According to r²SCAN, monoclinic Ba6S5Te in C2/m has a unit-cell parameter a of 8.010 Å, a unit cell dimension b of 13.87 Å and a c-axis length of 7.999 Å.